Calculated properties

Co$_{3}$Cu$_{2}$Al$_{9}$ (space group P6$_{3}$/mmc) by r2SCAN meta-GGA => bulk modulus K 129 GPa
Nb2B2C (space group P-3m1) by r2SCAN meta-GGA => theoretical density 7.26 g/cm3, E$_{hull}$ (compound itself excluded from the hull) 22 meV/atom, atomization energy per atom 7.28 eV atom⁻¹, electronic DOS g(E$_{F}$) 0.30 per eV per atom
ScAs (scandium monoarsenide) (space group P-6m2) by Boltzmann transport with scattering in proportion to the density of states (r2SCAN's bands fitted to HSE06's, with spin-orbit coupling) => S (undoped, T = 600 K, τ⁻¹ ∝ DOS) 69 μV/K, Seebeck coefficient at 600 K and an electron concentration of 10²⁰ cm⁻³ with a scattering rate proportional to the density of states 71 μV/K, thermopower at p = 10²⁰ cm⁻³ and T = 600 K with a scattering rate proportional to the density of states 49 μV/K
Ta$_{4}$ReSi$_{2}$As (space group I4/mcm) by DFT (PBEsol) => net magnetic moment μ 0.0 Bohr magnetons per atom
ScMgNiGa$_{2}$Al$_{10}$ (space group P4mm) by r2SCAN meta-GGA => shear modulus μ 58 GPa, elastic modulus (E) 143 GPa
HAsTeO$_{5}$ (space group P2$_{1}$/c) by HSE06+D3 => net magnetic moment μ 0.0 Bohr magnetons per atom
V$_{5}$O$_{6}$ (space group P-1), double counting: following, bands: r2scan, kelvin: 600, wavelength: 633 by r2SCAN+DMFT at 600 K with no U on the anions (remark: as a metal, which may be false) => paramagnetic band gap in the DMFT optical calculation 0.0 eV, DMFT-calculated reflectivity R at λ = 633 nm 19 %, absorption coefficient at a wavelength of 633 nm from dynamical mean-field theory 17.8 per μm, ratio of DMFT to DFT optical spectral weight up to 0.5 eV 9 %, solar absorptivity of the planar metal surface from dynamical mean-field theory 77 %, DMFT-calculated visible light transmission (VLT) through a 10 nm metal layer 71 %
BaMg$_{6}$Si$_{2}$As$_{2}$ (space group I4/mmm) by r2SCAN meta-GGA => V/N 23 Å3/atom
LuHfTaO$_{3}$ (space group P-6), temperature: 300 by HSE06 hybrid DFT => HSE06 lattice thermal conductivity κ$_{lat}$ in the c direction at 300 K from the phonon Boltzmann equation 23.57 W/m-K
Na$_{4}$Ni$_{2}$Si$_{19}$ (space group P4$_{2}$32) by HSE06 hybrid DFT => theoretical density 2.77 g/cm3, E$_{hull}$ (compound itself excluded from the hull) 213 meV/atom
hexagonal Mn3Sn (space group P63/mmc) by r2SCAN meta-GGA => shear modulus μ 48 GPa, elastic modulus (E) 120 GPa
SrRhIrP$_{2}$ (space group P3$_{2}$21) by r2SCAN meta-GGA => bulk modulus K 136 GPa